First-principles data

ordered InP0.375As0.625 (space group #38), Amm2 order with 42% unlike pairs; HSE; theoretical bandgap: 0.72 eV
HfMg4O8Ti (space group #17); r²SCAN (remark: doubtful); hole effective mass mh* harmonically averaged over directions: 1.420 m₀